Simulation summary

At the r2SCAN0 level, MgCdZnHgS4 in I-4 shows a ΔE_mix vs. I-42m MgCdHg2S4 and I-42m MgCdZn2S4 of -4.056 meV/atom.